Sn3Ge12Pb in P3m1, +1% uniaxial strain along [11-20]
functional: optPBE-vdW
remark: doubtful: the cell's symmetry or starting geometry may have kept it from a lower structure
strain energy per atom: 0.239 meV/atom
applied uniaxial stress (σ > 0 for tension): 0.540 GPa

NaSrHfNbO6 in F-43m, +1% biaxial strain in the (001) plane
functional: SevenNet-0+D3(BJ) (machine-learned potential)
strain energy per atom: 3.289 meV/atom
direction-averaged in-plane stress σ_ip (positive for tension): 3.873 GPa

Pt3Te2 in R32, -1.5% biaxial strain in the (11-20) plane
functional: PET-OMat-S (machine-learned potential)
strain energy per atom: 4.403 meV/atom
direction-averaged in-plane stress σ_ip (positive for tension): -2.241 GPa

C3H12AlN in R3m, +1.2% biaxial strain in the (11-20) plane
functional: DFT (LDA)
strain energy per atom: 0.015 meV/atom
direction-averaged in-plane stress σ_ip (positive for tension): 0.041 GPa

Cd6S2SeTe3 in P3m1, +1% uniaxial strain along [0001]
functional: DFT-PBEsol
strain energy per atom: 0.473 meV/atom
applied uniaxial stress (σ > 0 for tension): 0.557 GPa

InMn2Rh3 in P4/mmm, +1.6% uniaxial strain along [001], other dimensions held
functional: DFT-PBEsol
strain energy per atom: 2.994 meV/atom
applied uniaxial stress (σ > 0 for tension): 4.113 GPa

palladium diselenide in P2_1/c, -1% biaxial strain in the (010) plane
functional: optB88-vdW
strain energy per atom: 1.542 meV/atom
direction-averaged in-plane stress σ_ip (positive for tension): -1.063 GPa

Zn7Cu in Fmmm, -1.5% biaxial strain in the (010) plane
functional: DFT-PBEsol
remark: doubtful
strain energy per atom: 2.500 meV/atom